Computed values

Cd3 Hg3 S2 Te4 (Pm, No. 6), neutral Cd-site vacancy (VCd) (next to 4 Te), relative to the pure elements, supercell of 24 atoms
functional: PET-MAD-S 1.6 (machine-learned potential)
E_f: 2.15 eV

Al2 As5 B2 In1 (P1, No. 1), neutral B on the Al site (BAl) (site 1 of 2), relative to the pure elements, supercell of 30 atoms
functional: r2SCAN+D4
E_f: 1.71 eV

BiSb5Se6Te3 (P1), neutral Bi interstitial, 30-atom cell, from the pure elements
functional: rVV10
remark: doubtful
E_f: 1.89 eV

In1 La1 O3 (P2_1/m, No. 11), neutral O-site vacancy (VO) (site 3 of 3), relative to the pure elements, supercell of 30 atoms
functional: MACE-MPA-0 (machine-learned potential)
E_f: 3.99 eV